Computed values

- epsilon-hafnium dihydride: PET-OMAD-S (machine-learned potential) single-crystal elastic constant C44 37.90 GPa, ν_H 0.407, longitudinal sound speed in the polycrystalline material 4.076 km s⁻¹, polycrystalline shear wave velocity 1.615 km s⁻¹, θ_D^el 267.1 K
- AuAlGa [#216]: PBEsol density of states within about 0.4 eV of the Fermi energy 0.293 states/eV per atom, highest phonon frequency at q = 0 for the cell used in the calculation 257.2 1/cm, energy of mixing ΔE_mix (reference states: AuGa₂ and AuAl₂, both in space group Fm-3m) 2.230 meV per atom
- hexagonal gallium nitride, -3% biaxial (0001) strain at constant perpendicular cell length: SCAN E_strained − E_unstrained 34.26 meV per atom, average of the two in-plane principal stresses (tension taken as positive) -17.30 GPa
- CsCl-type CaCd: PET-OMAD-S (machine-learned potential) (remark: without LO-TO splitting) highest phonon wavenumber at q = 0 (without LO–TO splitting) 151 1/cm
- w-boron nitride [#186]: PBEsol single-crystal elastic constant C33 1053 GPa, single-crystal elastic constant C44 334.2 GPa, ν_H 0.121, Vickers hardness H_V from an empirical formula 59.02 GPa, longitudinal sound speed in the polycrystalline material 16.09 km s⁻¹, polycrystalline shear wave velocity 10.56 km s⁻¹; vs experiment: Knoop hardness = 3400 kgf/mm² (wurtzite), longitudinal speed of sound = 16000 m/s (wurtzite, orientational average, inelastic X-ray scattering), transverse speed of sound = 11450 m/s (wurtzite, orientational average, inelastic X-ray scattering); BN (cubic, F-43m): Poisson's ratio = 0.121 (298 K, isotropic aggregate average from single-crystal elastic constants)
- ordered Si₀.₅Ge₀.₅ [#187]: HSE06@PBE calculated smallest valence-to-conduction band gap at the same k-point 1.085 eV
- Hf₂Ge [#140], (001) in-plane biaxial strain of +0.75%: SevenNet-l3i5 (machine-learned potential) E_strained − E_unstrained 1.689 meV per atom, average of the two in-plane principal stresses (tension taken as positive) 1.848 GPa
- HfIr3 [Pm-3m], +2.4% biaxial strain in the (001) plane: PBEsol (remark: without LO-TO splitting) highest phonon wavenumber at q = 0 (without LO–TO splitting) 171 1/cm
- ZrSiC2 [R3m], at 5 GPa: PET-MAD-S 1.6+D3(BJ) (machine-learned potential) cell volume per atom 13 Å³ per atom
- β-LiPb: LDA E_f -0.3 eV per atom; vs experiment: formation enthalpy = -61.2 kJ/mol (β-brass type, 298 K)
- B1 calcium sulfide, 1 GPa: PBEsol mean phonon thermal conductivity κ_ph at a temperature of 300 K 31.22 W/m·K, directionally averaged lattice thermal conductivity at 300 K without isotope scattering 33.66 W/m·K
- hexagonal lanthanum oxysulfide [#164], +4.5% biaxial (0001) strain at constant perpendicular cell length: LDA hole eff. mass (directional harmonic avg.) 1.620 m0
- lithium indium oxide [#141]: PET-OMat-S (machine-learned potential) cell volume per atom 11 Å³ per atom
- NaPCO [#160]: PBEsol E_f -0.5 eV per atom
- TaWNb2 [F-43m]: SevenNet-l3i5 (machine-learned potential) single-crystal elastic constant C11 268.9 GPa, single-crystal elastic constant C12 182.1 GPa, single-crystal elastic constant C44 -3.73 GPa
- LaHg₂ [#191]: LAK density of states within about 0.2 eV of the Fermi energy 0.673 states/eV per atom, mean magnitude of the group velocity on the Fermi surface 5.568 10⁵ m/s